Zn2PCl in I-42d
functional: HSE06
computed smallest direct gap: 2.99 eV
density ρ: 3.63 g/cm3
energy above the convex hull of competing phases: 24 meV atom⁻¹